DFT results

Crystal  Symmetry  Case  Theory  Remark  Result
(CH₃)₂NNH₂* → CH₃N(CH₂)NH₂* + H* on Ru(0001) precovered with 9.8 CO/nm²  -  1.02 nm² cell  harmonic transition-state theory on rev-vdW-DF2  this method missed its lab check on clean surfaces' barriers; the layer rearranges into a higher form than its reference, and a lower one may exist; may be too fast, as any rise to the separated fragments isn't counted  log10(k$_f$/s⁻¹) at 200 °C 7.6; log10(k$_f$/s⁻¹) at 300 °C 8.5; log10(k$_f$/s⁻¹) at 400 °C 9.2
SiC (carborundum)  F$\bar{4}$3m  vanadium on the silicon sublattice at the Si-core 90° Shockley partial dislocation, Burgers vector 1/6⟨112⟩, line along ⟨110⟩, glide plane (111), core structure: glide set, with the double-period reconstruction, one defect per 12.3 Å of line  r²SCAN  this method missed its lab check in Si  binding energy to the dislocation (positive = attractive) for a mid-gap Fermi level, charge state 0 at the core and +1 in the bulk 0.64 eV; binding energy to the dislocation in charge state +1 (positive = attractive) 0.60 eV; binding energy to the dislocation in charge state 0 (positive = attractive) 0.85 eV
3C-gallium monophosphide  -  P monovacancy complexed with substitutional N on the P site, charge +1, atom: P with 4 Ga at 2.34 to 2.40 Å, 3.8 Å from the defect  r2SCAN ΔSCF  such values missed their lab check, which had only other elements; one k-point can split like atoms by about 0.3 eV  P 2p core-level shift relative to the perfect crystal 0.48 eV; initial-state P 2p binding-energy shift with respect to the pristine crystal 0.52 eV; final-state term of the P 2p CLS (referenced to the defect-free bulk) -0.04 eV
amorphous InGaZnO_x (In/Ga/Zn molar ratio 3/1/1)  -  O atom (bonded to 1 In and 2 Ga; 3.62 Å from the defect) at an O vacancy (charge +2; the missing O was bonded to 1 In, 1 Ga and 1 Zn; nearest metals In at 2.1 Å, Ga at 2.1 Å, Zn at 2.4 Å, In at 3.2 Å and Ga at 3.3 Å)  LAK on r2SCAN geometries  such values missed their lab check; a learned potential made the glass  C_Q (e²qQ/h) of ¹⁷O 4.88 MHz
clean adatom-bearing Si(111)-2×2  -  band of the Si-H stretch of SiH bonded to three Si (mixed with the antisymmetric Ge-H stretch of GeH3 bonded to Si; one mode per cell) at the reacting site after the step GeH4(g) → GeH3* + H* (at an adatom and the nearest rest atom (bare Si and bare Si)), A$_{cell}$ = 1.5 nm²  r2SCAN+rVV10  not checked against measurements; the product may have lower forms  infrared band strength per cell for out-of-plane polarisation 6.0 km/mol
CHCC adsorbed on Hf/N-terminated HfN(100)  -  -  rev-vdW-DF2  -  nearest-neighbour C_ads–Hf_surf distance 2.22 Å; longest C-C bond length in the adsorbate 1.37 Å; adsorbate C–H bond length 1.10 Å
polar Pca2₁ phase of ZrO$_2$ with 6.25 cat.% Ca and 6.25 cat.% Mo  -  0 GPa, one Zr$_{28}$Ca$_2$Mo$_2$O$_{64}$ quasirandom supercell, spatially uniform +P to −P switching, cross-plane oxygen motion through Pbcm  HSE06 on r2SCAN+rVV10 geometries  not checked against measurements  polarization switching barrier 144.2 meV per formula unit
Al$_2$O$_3$(1$\bar{1}$02) (α phase, clean surface)  -  ordered monolayer of the carboxylic acid C19H38O2 (R-COOH → RCOO* + H*, R = octadecyl, H* on a surface anion), 2.74 molecules/nm², 2 per cell  BEEF-vdW on rev-vdW-DF2 geometries  this kind of calculation missed its lab check; such changes were mostly too negative  Φ$_{coated}$ − Φ$_{uncoated}$ (step in E$_{vac}$ at zero band bending) -1.01 eV
N vacancy with 2 F atoms added near the interface between Al$_2$O$_3$ and Al$_{0.25}$Ga$_{0.75}$N(0001)  -  depth 1.5 Å in the Al$_{0.25}$Ga$_{0.75}$N, Ga-polar (0001) face against Al$_2$O$_3$, interface 1  HISS  one site in one model; a metastable level in HSE06; includes a wider rearrangement of the stack; the same calculation in HSE06 missed its lab check  ε(+1/0) − E$_{VBM}$, Al$_{0.25}$Ga$_{0.75}$N 4.03 eV; ε(0/-1) − E$_{VBM}$, Al$_{0.25}$Ga$_{0.75}$N 3.08 eV
polar orthorhombic (Pca21) ZrO2 with Al on 3.12% of the cation sites and V on 3.12% of the cation sites  -  stress-free, one quasi-random Zr30AlVO64 cell  HSE  not checked against measurements  mean high-frequency relative permittivity 4.69
Al(C$_2$H$_5$)Cl$_2$(ads) → Al(C$_2$H$_5$)Cl(ads) + Cl(ads) on RuAl(110) with mixed Al/Ru termination  -  -  rev-vdW-DF2  the saddle is mainly another motion than the bond's breaking  Al-Cl bond length in the transition state (breaking bond) 2.31 Å; magnitude of the imaginary frequency at the transition state in the rigid-slab approximation 21 cm^-1; net QTAIM charge on the adsorbate in the transition state -0.06 e; ZPE correction to the forward barrier 0.00 eV
zinc blende cadmium(II) telluride  -  substitutional Cr on the Cd site, total spin moment of 4 μB in the 0 charge state and 5 μB in the -1 charge state  HSE  the carrier changes its orbital on the way; from an extrapolated curve; such barriers missed their lab check, and real ones can be far lower  E$_b$,p (classical, CC diagram, q = -1 before capture) 2.16 eV
m-zirconium(IV) oxide  -  substitutional Rh on the Zr site, charge -2, spin 1/2, about C1 symmetry, nucleus: O with 3 Zr at 2.11 to 2.23 Å and 1 Rh at 2.19 Å, 2.19 Å from the atom with the most spin  r2SCAN on HSE06 geometries  this charge is never the stable one  ¹⁷O quadrupole coupling constant -2.52 MHz; N↑ − N↓ in the atom's Voronoi cell 0.014 electrons
amorphous indium gallium oxide (1:5 In:Ga) with one O replaced by Cl  -  per-site values, averaged  HISS  a learned potential made the glass; not checked against measurements; the sites that gave a value needn't be typical  energy of reaction of ½Cl$_2$ with the oxygen vacancy of charge +2 to give a filled site of charge +1 (Fermi level at the bottom of the conduction band, negative if energetically favourable) -2.87 eV
amorphous ternary oxide containing gallium and zinc in a mole ratio of 1 to 2  -  O atom (bonded to 1 Ga and 3 Zn; 2.82 Å from the defect) (the higher in coupling of 2 such) at an O vacancy (charge 0; the missing O was bonded to 4 Zn; nearest metals Zn at 1.5 Å, Zn at 1.6 Å, Zn at 1.9 Å, Zn at 2.2 Å and Zn at 3.1 Å)  HSE06 on r2SCAN geometries  such values missed their lab check; a learned potential made the glass  C_Q (e²qQ/h) of ¹⁷O 2.34 MHz
one CH$_4$ molecule on isolated monolayer h-BN perforated by a ten-atom, two-ring pore with 8 edge atoms each passivated by one H  -  TS geometry for translocation, relaxed defect not the same on both sides, one termed the upper side  r2SCAN+rVV10  -  pore widening as mean in-plane displacement of the nearest H atoms away from the guest 0.11 Å; pore widening as mean in-plane displacement of the nearest B atoms away from the guest 0.12 Å
interstitial H in amorphous Sn-Zn-O with an Sn/Zn atomic ratio of 1/2  -  structure 2, 154 atoms per cell  HISS + transition-state theory with r2SCAN prefactors  a learned potential made the glass; the activation energy is too high, to judge by measurements on In-Ga-Zn oxides  Arrhenius E$_a$ of defect diffusivity D, charge +1, 100–400 °C 1.60 eV; base-10 logarithm of the diffusivity prefactor D$_0$ in cm²/s in the +1 charge state, 100–400 °C 0.2
reaction of NbF$_5$ with CH$_3$CH$_2$OH to form Nb(CH$_3$CH$_2$O)F$_4$ and HF in the gas phase  -  -  PW6B95-D3(BJ)//ωB97X-D3(BJ)  the same calculation in ωB97M-V missed its lab check on activation energies; the saddle lies below the separated products  enthalpy of activation at 298 K (singlet pathway, from separated reactants) -4.7 kJ/mol
ZrB2  P6/mmm  Sn migration by the vacancy mechanism, on Zr's site, paired with a vacancy of Zr, rich limits set by the pure elements or spontaneous vacancies, ignoring other compounds  r²SCAN  this method missed its lab check; may not be converged with the cell's size; diffusion in real samples may be far faster  activation energy for diffusion including vacancy formation in the zirconium-rich limit 9.77 eV; activation energy for diffusion including vacancy formation in the boron-rich limit 6.58 eV
SnO$_2$ in the amorphous state  -  reaction Sn-O + H2O → Sn-OH + H-O of one molecule with one Sn-O bond, one bond selected for low E$_{TS}$, r = 2.05 Å, CN(attacked Sn) = 5 O, CN(leaving O) = 3 Sn, θ(Sn–O–Sn) = 106° and 126° relative to the bond  PBE0-D3(BJ) on r2SCAN+rVV10 geometries  a learned potential made the glass; the attacked bond doesn't fully break  calculated gamma-point energy gap of the simulation cell at the TS geometry 3.18 eV; calculated zone-center band gap of the reacted supercell 3.09 eV
antipolar Pbca Hf$_{0.5}$Zr$_{0.5}$O$_2$ (201) slab in vacuum (12 cation layers)  -  bare slab with cations ordered in alternating Hf and Zr planes, Miller indices for a 10.0 × 5.2 × 5.1 Å cell  r2SCAN+rVV10  not checked against measurements  surface stress f$_{xx}$ (x along the 5.24 Å cell edge, tensile > 0) -1.02 N/m; surface stress ⊥ 5.24 Å cell edge (+ tensile, − compressive) 7.30 N/m; unsigned shear surface stress along the cell's 5.24 Å side 0.00 N/m
gas-phase dissociative electron attachment e⁻ + VHEt3 → VEt3 + H⁻  -  -  r2SCAN-D4//ωB97X-D3(BJ)  not checked against measurements  0 K thermochemical threshold energy 1.60 eV
a single Sb adatom on bare InAs(110)  -  -  transition-state theory on r2SCAN+rVV10  this method missed its lab check on barriers; a lower route may have been missed; the prefactor is assumed, and may be tenfold off  single-path hopping rate in the most favourable direction at 25 °C 2e+06 s⁻¹; single-path hopping rate in the most favourable direction at 100 °C 3.5e+07 s⁻¹; single-path hopping rate in the most favourable direction at 250 °C 8.9e+08 s⁻¹; single-path hopping rate in the most favourable direction at 400 °C 5.4e+09 s⁻¹
clean rutile GeO$_2$(110) surface  -  etch step SOCl2(g) → Cl (on 1 Ge) + SOCl (on 1 Ge and 1 O) (SOCl2 breaking its S-Cl bond), 1.07 nm² slab model  HSE06-D3(BJ)//r2SCAN+rVV10  not checked against measurements; sensitive to the slab's thickness  pre-reaction adsorption energy (negative = favorable) -1.08 eV; energy of the product state with respect to the non-interacting reactants -1.73 eV